First-principles data

Q: What does HSE06 with spin–orbit coupling give for p-type transport in HfO5SiSr [No. 15]?
A: The thermopower S with 1e+18 carriers/cm³ at 600 K is 766 μV K⁻¹, the thermopower S with 1e+19 carriers/cm³ at 600 K is 567 μV K⁻¹, the thermopower S with 1e+20 carriers/cm³ at 600 K is 369 μV K⁻¹ and the thermopower S with 1e+21 carriers/cm³ at 600 K is 169 μV K⁻¹.

Q: What does r2SCAN with spin–orbit coupling give for free carriers (electrons) in Mg2O14Sb3Y3 [No. 166]?
A: The thermopower S with 1e+18 carriers/cm³ at 600 K is -471 μV K⁻¹, the thermopower S with 1e+19 carriers/cm³ at 600 K is -277 μV K⁻¹ and the thermopower S with 1e+20 carriers/cm³ at 600 K is -109 μV K⁻¹.